Computed values

Formula & Space group & System & Theory & Remark & Energy change of the overall reaction per etched atom [eV] \\
\hline
bulk CuCl2 & C2/m & etch reaction CuCl2(s) + iPrOH(g) → CuCl(OiPr)(g) + HCl(g) & HSE06-D3(BJ)//r2SCAN+rVV10 & only r2SCAN+rVV10 has a lab check's verdict & 2.72 \\
fluorinated monoclinic ZrO₂(1̄11) surface at a F coverage of 18.0 nm⁻² & - & reaction Zr* + 4 F* + 2 THF(g) → Zr vacancy + ZrF4(THF)2(g) at a top Zr atom (originally bonded to 6 F; already out on the surface, 6.4 Å from its lattice site), rebuilt surface geometry, in-plane cell area 1.33 nm² & rev-vdW-DF2//r2SCAN+rVV10 & not checked against measurements; the last uptake includes an O atom's return to its site; the surface has many rebuilt forms, and lower ones may exist; the surface is metastable, as it has a lower form & 0.36 \\
bulk CuBr & F-43m & etch reaction CuBr(s) + TMEDA(g) → CuBr(TMEDA)(g) (TMEDA = tetramethylethylenediamine) & HSE06-D3(BJ)//r2SCAN+rVV10 & only r2SCAN+rVV10 has a lab check's verdict & 0.59 \\
ScF₃(100) (6-fold coordinated site) & - & reaction Sc* + 3 F* + 2 Ga(NMe2)3(g) → Sc vacancy + ScF(NMe2)2(g) + 2 GaF(NMe2)2(g) at a top Sc atom (originally bonded to 6 F), 1.62 nm² surface cell & HSE06-D3(BJ)//r2SCAN+rVV10 & r2SCAN+rVV10 missed its lab check on which materials etch; includes a rearrangement of the surface; the vacancy's form may be peculiar to r2SCAN+rVV10 & 6.20 \\
(011̄2) surface of GaF₃ with one extra GaF₃ unit & - & reaction Ga* + 3 F* + 2 HCOOH(g) → GaF(HCOO)2(g) + 2 HF(g) at the added Ga atom (originally bonded to 6 F), 2.01 nm² surface cell & rev-vdW-DF2//r2SCAN+rVV10 & r2SCAN+rVV10 missed its lab check on which materials etch & 1.69 \\
SnF₄ (bulk) & I4/mmm & etch reaction SnF4(s) + 4 CF3COOH(g) → Sn(CF3COO)4(g) + 4 HF(g) & HSE06-D3(BJ)//r2SCAN+rVV10 & only r2SCAN+rVV10 has a lab check's verdict & 1.65 \\
LaCl₃ (bulk) & P63/m & etch reaction LaCl3(s) + C2H6(g) → LaCl2(C2H5)(g) + HCl(g) & RPBE//r2SCAN+rVV10 & only r2SCAN+rVV10 has a lab check's verdict & 4.08 \\
SnO₂ (bulk) & P42/mnm & etch reaction SnO2(s) + 4 CF3COOH(g) → Sn(CF3COO)4(g) + 2 H2O(g) & r2SCAN+rVV10 & - & 0.53 \\
(110) surface of ZnF₂ with one extra ZnF₂ unit & - & reaction Zn* + 2 F* + 2 PMe3(g) → ZnF2(PMe3)2(g) at the added Zn atom (originally bonded to 5 F), 1.65 nm² surface cell & HSE06-D3(BJ)//r2SCAN+rVV10 & not checked against measurements & 0.20 \\
LaF₃ (bulk) & P-3c1 & etch reaction LaF3(s) + 2 Hdmae(g) → LaF(dmae)2(g) + 2 HF(g) (dmae = 2-dimethylaminoethoxide) & r2SCAN+rVV10 & - & 4.84 \\
CaF₂ (bulk) & Fm-3m & etch reaction CaF2(s) + H2(g) → CaHF(g) + HF(g) & rev-vdW-DF2//r2SCAN+rVV10 & only r2SCAN+rVV10 has a lab check's verdict & 6.36 \\
Ni(111) with one atom added on the surface & - & reaction Ni* + Hhfac(g) → Ni(hfac)(g) + 0.5 H2(g) at the added Ni atom (originally bonded to 3 Ni), 1.30 nm² surface cell & RPBE//r2SCAN+rVV10 & not checked against measurements & 0.93 \\